{"formula": "ZrPdSn", "sg": "F-43m", "xc": "hybrid DFT (HSE06)", "computed direct band gap [eV]": 1.46, "mass per unit volume [g/cc]": 8.25, "decomposition energy (negative if stable) [meV per atom]": -136, "observed": "density = 8.32 g/cm³ (AgAsMg type, powder, X-ray density)"}
{"formula": "Mn2VO3(PO4)", "sg": "Cm", "xc": "r²SCAN+U", "computed direct band gap [eV]": 1.61}
{"formula": "Cd2ZnO3", "sg": "Imm2", "xc": "hybrid DFT (HSE06)", "computed direct band gap [eV]": 1.26}
{"formula": "CaPbSe2", "sg": "P4/mmm", "xc": "hybrid DFT (HSE06)", "computed direct band gap [eV]": 1.02}
{"formula": "K2B4O7", "sg": "P-1", "xc": "hybrid DFT (HSE06)", "computed direct band gap [eV]": 6.69}
{"formula": "Sr2ZrTiO6", "sg": "Fm-3m", "xc": "DFT (r2SCAN)", "computed direct band gap [eV]": 2.91}
{"formula": "LiAsO3", "sg": "R3c", "xc": "hybrid DFT (HSE06)", "computed direct band gap [eV]": 3.50}
{"formula": "Hg2GeSiAs4", "sg": "I-4", "xc": "hybrid DFT (HSE06)", "computed direct band gap [eV]": 0.08}
{"formula": "Ga2SiTe", "sg": "I-42d", "xc": "hybrid DFT (HSE06)", "computed direct band gap [eV]": 1.57}
{"formula": "Tl2SnS3", "sg": "Cmcm", "xc": "hybrid DFT (HSE06)", "computed direct band gap [eV]": 1.56, "computed energy gap including spin-orbit interaction [eV]": 1.33, "observed": "Tl2SnS3 (C2/m): band gap = 1.44 eV (indirect); Tl2SnS3 (monoclinic, C2/m): band gap = 1.44 eV"}
{"formula": "Sr3Ta2O8", "sg": "C2/m", "case": "no spin", "xc": "hybrid DFT (HSE06)", "computed direct band gap [eV]": 5.90, "mass per unit volume [g/cc]": 6.00}
{"formula": "ZnAl2GeN4", "sg": "I-42m", "xc": "hybrid DFT (HSE06)", "computed direct band gap [eV]": 4.23}